DFT results

PBEsol predicts that substitutional Ga on the Si site (Ga_Si) (next to 2 Nb, 6 Si and 4 Ta) in ordered Nb0.5Ta0.5Si (#25) (6.25% Ga) has a unit-cell parameter a of 3.232 Å, a b of 3.990 Å, a lattice constant c of 4.854 Å, a mean distance between the dopant and its 12 nearest neighbours of 2.840 Å and a ΔV/V (per-atom volumes) of 0.099 %.
PBEsol predicts that Ho3ScN4 (#221) (remark: not the ground state) has a unit-cell parameter a of 4.726 Å.
PBE gives InScO3 (#161) a unit-cell parameter a of 5.459 Å, a lattice constant c of 14.62 Å, a density ρ of 5.488 g cm⁻³, an average nearest-neighbour interatomic distance of 2.091 Å and a separation of the closest pair of atoms of 2.076 Å.
PBEsol gives InGaAlSb3 (#1) a unit-cell parameter a of 4.419 Å, a b of 7.261 Å and a lattice constant c of 11.70 Å.